First-principles data

DFT-PBE predicts that GeO<sub>3</sub>Sn (space group #87) (at 0.5 GPa) has a m<sub>h</sub>* (harmonic average over directions) of 3.907 m_0. rev-vdW-DF2 gives GaAlBN3 (space group Cm) (remark: doubtful) a m<sub>h</sub>* (harmonic average over directions) of 0.886 m_0. DFT-PBE gives CdClHgP (space group #25) (+1.2% biaxial strain in the (010) plane) (remark: doubtful) a m<sub>h</sub>* (harmonic average over directions) of 0.501 m_0. DFT (r2SCAN) gives AlH3 (space group R-3c) (+2% uniaxial strain along [0001]) (remark: doubtful) a m<sub>h</sub>* (harmonic average over directions) of 2.591 m_0. r²SCAN+rVV10 gives CdO<sub>2</sub>Sn (space group #99) a m<sub>h</sub>* (harmonic average over directions) of 0.768 m_0. DFT-PBEsol predicts that Cs2Pb2Cl3I3 (space group P-4m2) has a m<sub>h</sub>* (harmonic average over directions) of 0.356 m_0. PBE+D3(BJ) predicts that α-CaAlF5 (space group C2/c) (+3% shear strain between [001] and [010]) (remark: doubtful) has a m<sub>h</sub>* (harmonic average over directions) of 5.234 m_0. DFT-PBEsol gives a 2D sheet of Cl<sub>2</sub>NbS<sub>2</sub> (on the lattice of NbS2Br2) a m<sub>h</sub>* (harmonic average over directions) of 7.084 m_0. LAK gives In<sub>3</sub>O<sub>6</sub>Sc (space group #146) (+0.8% biaxial strain in the (0001) plane) (remark: doubtful) a m<sub>h</sub>* (harmonic average over directions) of 2.165 m_0. DFT-PBE predicts that CdO<sub>8</sub>W<sub>2</sub>Zn (space group #3) (+0.8% uniaxial strain along [100]) (remark: doubtful) has a m<sub>h</sub>* (harmonic average over directions) of 1.178 m_0. rev-vdW-DF2 predicts that HS (space group P41212) (remark: doubtful) has a m<sub>h</sub>* (harmonic average over directions) of 2.966 m_0. DFT (r2SCAN) gives Al<sub>2</sub>HfO<sub>6</sub>Pb (space group #123) (remark: doubtful) a m<sub>h</sub>* (harmonic average over directions) of 0.483 m_0. DFT-PBEsol predicts that B<sub>2</sub>CaO<sub>6</sub>Pt (space group #148) has a m<sub>h</sub>* (harmonic average over directions) of 2.302 m_0. DFT-PBE gives a 2D sheet of Sb<sub>2</sub>SeTe<sub>2</sub> a m<sub>h</sub>* (harmonic average over directions) of 0.403 m_0. DFT (LDA) gives InO<sub>6</sub>Sc<sub>2</sub>Y (space group #146) (+1% biaxial strain in the (0001) plane) (remark: doubtful) a m<sub>h</sub>* (harmonic average over directions) of 1.279 m_0. DFT (r2SCAN) predicts that Ge<sub>3</sub>O<sub>8</sub>Si (space group #3) (+0.5% biaxial strain in the (001) plane) (remark: doubtful) has a m<sub>h</sub>* (harmonic average over directions) of 1.050 m_0. AM05 gives GeHfO<sub>8</sub>Si<sub>2</sub> (space group #44) (+2% biaxial strain in the (001) plane) a m<sub>h</sub>* (harmonic average over directions) of 1.673 m_0. DFT-PBE gives Al<sub>2</sub>LiNaSe<sub>4</sub> (space group #20) a m<sub>h</sub>* (harmonic average over directions) of 0.879 m_0. DFT (LDA) gives In5P4As (space group R3m) a m<sub>h</sub>* (harmonic average over directions) of 0.095 m_0. DFT-PBEsol gives In<sub>2</sub>N<sub>6</sub>ScY<sub>3</sub> (space group #47) a m<sub>h</sub>* (harmonic average over directions) of 0.259 m_0. DFT (LDA) gives HfS<sub>6</sub>SnZr (space group #156) (-2% biaxial strain in the (0001) plane) a m<sub>h</sub>* (harmonic average over directions) of 0.346 m_0. rev-vdW-DF2 gives ScAlN2 (space group R-3m) (-1% biaxial strain in the (10-10) plane) a m<sub>h</sub>* (harmonic average over directions) of 0.480 m_0, an elastic strain energy of 3.208 meV per atom and an avg. in-plane stress (+ = tension) of -5.205 GPa. DFT-PBEsol predicts that Hf3SiO8 (space group Fmm2) (on the lattice of Hf3TiO8) has a m<sub>h</sub>* (harmonic average over directions) of 2.093 m_0. LDA (VWN) predicts that a 2D sheet of PtSe<sub>2</sub> (+1% uniaxial strain in its plane, at right angles to a shortest lattice vector, other dimensions held) (remark: doubtful) has a m<sub>h</sub>* (harmonic average over directions) of 3.134 m_0.